monoclinic ZrO2(-111) hydroxylated to 4.5 bridged OH groups/nm², surface Zr atom (bonded to 6 O, and to N of the adsorbate; 1.3 Å below the adsorbate-free surface's top heavy atom) beside the adsorbed product of the step O-H* + O-Zr(NMe2)3* → (O)2Zr(NMe2)2* + HNMe2 (earlier: Zr(NMe2)4 binds at O-H and loses NMe2 as HNMe2), at a coverage of 0.75/nm² by PBEsol ΔSCF on r2SCAN+rVV10 geometries (remark: its lab check passed, but had no case like this; its calibration, in a metal, may not carry over; the product may have lower forms; less sure for a transition metal in a compound) -> Zr 3d5/2 core ionization energy (relative to the vacuum level of the surface with no adsorbate, calibrated using one experimental peak) 185.67 eV
amorphous Ta2O5 with 4.7 OH per nm², Zr atom (in C4H14N2OZr; bonded to O and 2 N, and to 3 O of the surface) of the adsorbed product of the step O-Zr(NMe2)3* + H2O → O-Zr(NMe2)2(OH)* + HNMe2 (earlier: Zr(NMe2)4 binds at O-H and loses NMe2 as HNMe2), coverage 0.79 per nm² by PBEsol ΔSCF on r2SCAN+rVV10 geometries (remark: its lab check passed, but had no case like this; one small patch, and a learned potential made the glass; the surface is metastable, as it has a lower form; one NMe2 had taken a further hydrogen beforehand, which the equation doesn't show; its calibration, in a metal, may not carry over; the product may have lower forms; less sure for a transition metal in a compound) -> Zr 3d5/2 core ionization energy (relative to the vacuum level of the surface with no adsorbate, calibrated using one experimental peak) 186.12 eV